First-principles data

Crystal & Symmetry & System & Method & Remark & Result & observed \\
\hline
WMoC & P2_1/c & - & PET-MAD-S 1.6 (machine-learned potential) & - & isotropic shear modulus μ (Hill approximation) 115.0 GPa; Hill-averaged Young's modulus 305.4 GPa; VRH Poisson's ratio 0.328; polycrystalline longitudinal elastic wave velocity vl 5.884 km s⁻¹; speed of sound (shear waves, polycrystal) 2.977 km s⁻¹; Debye temperature from elastic wave velocities 428.7 K & - \\
Na2Pt & Cmcm & under +1.5% of biaxial strain in the (10-10) plane & DFT (PBE) & - & calculated energy separation between the highest filled and lowest empty states 0.000 eV & - \\
ordered BaSe0.75S1.25 & P1 & - & r2SCAN meta-GGA & - & V/N 31 A^3/atom & - \\
3R-copper indium oxide & - & Hg_In, 1 in 7 & PBE+U & - & calculated energy separation between the highest filled and lowest empty states 0.000 eV & - \\
ordered Al0.75Ga0.25H3 & R-3m & - & DFT (PBEsol) & - & low-frequency dielectric constant 10 & - \\
FeS & Pnma & (001) surface, 11.1 Å film & DFT (PBE) & doubtful & N(E) within ~0.2 eV of EF 0.794 states/eV per atom & - \\
CaHfO2Te (100) & I4mm & 7.6 Å film & DFT (PBE) & - & surface energy per unit area 0.5 J/m2 & - \\
α-cesium lead triiodide & Pm-3m & - & DFT (PBE) & - & hole effective mass mh* harmonically averaged over directions 0.155 m_e & - \\
La2OS2 (010) & Pnma & 6.1 Å film & SevenNet-l3i5 (machine-learned potential) & - & surface energy per unit area 0.8 J/m2 & - \\
rocksalt niobium monocarbide (001) & - & 13.4 Å film & RPBE & - & calculated bandgap 0.0 eV & bulk NbC (NaCl type, Fm-3m): band gap = 0 eV (a metal, no gap) \\
GaAlS3 & Cm & - & PBE+D3(BJ) & - & electron effective mass 0.55 m_e & - \\
ordered Hf0.5Ti0.5S2 & Pc & - & DFT (PBE) & - & a-axis length 5.970 Å; b-axis lattice constant 6.244 Å; c-axis lattice parameter 6.026 Å & - \\
WSeS & P-3m1 & sheet, 2 layers & optB88-vdW & - & electron affinity (EA) 4.3 eV & - \\
ordered Ga0.75Al0.25As & I222 & Al_As^0, under +0.5% of biaxial strain in the (100) plane, 32-atom cell, from the pure elements & rev-vdW-DF2 & doubtful: it includes the strain energy of another functional's geometry & E_f 2.3 eV & - \\
ordered Mg0.5Zn0.5Te (11-20) & P3m1 & 8.8 Å film & DFT (PBEsol) & - & surface energy per unit area 0.3 J/m2 & - \\
HfSiO4 & P-421m & (100) surface, 6.7 Å film & WC & - & calculated lowest direct band-gap energy E_dir 3.563 eV & - \\